Simulation summary

Crystal & Space group & System & Method & Volume [Å³ per atom] \\
\hline
Ge3Sn & R3m & -1.5% uniaxial strain along [11-20] & SevenNet-l3i5 (machine-learned potential) & 26.2 \\